Computed values

Cd3MgS2Te2 (space group Pm) | MACE-MPA-0 (machine-learned potential) | volume per atom 30.8 Å³/atom
titanium molybdenum tantalum silicide TiMo₂TaSi₄ (space group Pmm2, #25), +2.4% biaxial strain in the (100) plane | r²SCAN | a-axis lattice constant 3.047 angstrom | b-axis lattice constant 8.149 angstrom | unit-cell parameter c 4.900 angstrom | mass density 7.277 g/cc | average nearest-neighbor distance ⟨dNN⟩ 2.616 angstrom | shortest center-to-vertex distance in the Si coordination polyhedron 2.580 angstrom
magnesium cadmium zinc oxide Mg₂CdZnO₄ (space group Pm, #6), +0.8% uniaxial strain along [100] | PBEsol+D3 | E(ε) − E(0) 0.206 meV/atom | uniaxial stress (+ tensile, − compressive) 0.645 GPa
yttrium selenide Y₃Se₂ (space group R3̄m, #166) | GGA-PBEsol | N(E) within ~0.2 eV of EF 0.931 states/eV per atom
cesium rubidium potassium arsenide Cs₃RbK₂As₂ (space group P3m1, #156), on the lattice of Cs3RbK2Sb2 | WC | theoretical E_gap 0.00 eV
Ti₅Mo₄Cu intermetallic (space group P4/mmm, #123) | EAM (force field) | Hill-averaged shear modulus GH 74.05 GPa | VRH-averaged elastic modulus E 192.0 GPa | second-order elastic constant C11 236.7 GPa | second-order elastic constant C12 122.5 GPa | second-order elastic constant C13 121.6 GPa | second-order elastic constant C33 212.0 GPa
BaFeMnP2 (space group I-4m2) | MACE-MPA-0 (machine-learned potential) | Hill-averaged shear modulus GH 47.51 GPa | VRH-averaged elastic modulus E 120.3 GPa | largest normal-mode wavenumber at the simulation cell's Brillouin-zone center 333.9 cm^-1 | polycrystalline Poisson's ratio ν (Hill average) 0.266 | longitudinal wave speed cL in a polycrystal 5.148 km s⁻¹ | isotropic aggregate VS 2.906 km s⁻¹
niobium vanadium nitride Nb₂V₃N₅ (space group P6̄m2, #187) | r²SCAN | volume per atom 9.5 Å³/atom
lanthanum lutetium scandium oxide La₃LuSc₂O₉ (space group P3m1, #156), -3% biaxial strain in the (0001) plane | HSE | theoretical E_gap 4.62 eV
niobium aluminum nitride Nb₃AlN (space group Cmcm, #63) | r²SCAN | mass density 7.235 g/cc | average nearest-neighbor distance ⟨dNN⟩ 2.280 angstrom | a-axis lattice constant 3.250 angstrom | b-axis lattice constant 10.71 angstrom | unit-cell parameter c 8.432 angstrom | mean Al-site bond distance (CN = 8) 2.720 angstrom
zirconium molybdenum silicide ZrMoSi (space group Pnma, #62), +1% biaxial strain in the (100) plane | GGA-PBEsol | N(E) within ~0.4 eV of EF 0.481 states/eV per atom | E(ε) − E(0) 3.196 meV/atom | mean biaxial stress (tension positive) 3.136 GPa
hafnium titanium cobalt germanide HfTiCo₂Ge₄ (space group P4mm, #99) | HSE | ΔHf -0.35 eV/atom
VCs₂Cl₅Br (space group I4mm, #107) | HSE | magnetic moment per atom 0.11 μB/atom
lead mercury sulfide Pb₄HgS₅ (space group R3̄m, #166) | MACE-MPA-0 (machine-learned potential) | volume per atom 25.9 Å³/atom
TiCoNi2Ge2 (space group P4mm), on the lattice of TiPdNi2Ge2 | PBEsol+SOC | N(E) within ~0.2 eV of EF 1.204 states/eV per atom | largest local spin magnetic moment μ_spin 1.269 μ_B | highest atom-resolved orbital moment mL in absolute value 0.112 μ_B
C₁₆F₈I₂ (space group P2₁/c, #14), at 2 GPa | r2SCAN+D3(BJ)-ATM | electron effective mass m* 2.37 m_e